Calculated properties

Formula	Space group	System	Theory	Work function Φ [eV]
trigonal indium antimony telluride	P-3m1	(10-10)-oriented surface, film thickness 11.2 Å	PBEsol	4.4
tetragonal Y2HfP3	I4/mmm	(100)-oriented surface, film thickness 11.6 Å	r2SCAN+SOC	3.4
V5Cr4Zn	P4/mmm	(101) surface, 11.4 Å film	optPBE-vdW	4.0
Sr6RhSb2	-	thin (10-10)-oriented layer, around 8 Å in thickness, indices relative to the ordered structure's axes	r2SCAN	2.5
monoclinic Ag3Al	C2/c	(001)-oriented surface, film thickness 4.7 Å	r2SCAN+D3(BJ)	4.5
tetragonal HfCo4Ge6	I-42m	(001)-oriented surface, film thickness 12.8 Å	GAM	4.7
monoclinic Ti5MoC6	C2/m	(010)-oriented surface, film thickness 13.7 Å	PBEsol	3.6
hexagonal Hf3Ti3Ge2Si	P-62m	(10-10)-oriented surface, film thickness 6.0 Å	r2SCAN	3.9
cubic Mn3Ir	Pm-3m	(111)-oriented surface, film thickness 4.1 Å	PBEsol+SOC	5.2
tetragonal GdFe2B2	I4/mmm	(100)-oriented surface, film thickness 3.6 Å	PBEsol+SOC	3.1
YCo2Ga2	P4/nmm	(100) surface, 8.1 Å film	PBEsol	4.0
Au3Ag2In2	P-1	(001) surface, 19.8 Å film	MS-B86bl	3.9
BaRh2GeP	-	(100) film, about 8 Å thick, with Ru for the outermost Rh	PBEsol	4.1
tetragonal AgCu7	I4/mmm	(100)-oriented surface, film thickness 9.1 Å	PBEsol	4.6
tetragonal TiPt7	I4/mmm	(100)-oriented surface, film thickness 5.8 Å	LDA	5.6
hexagonal BaAgSi	P63/mmc	(11-20)-oriented surface, film thickness 6.6 Å	PBEsol	3.1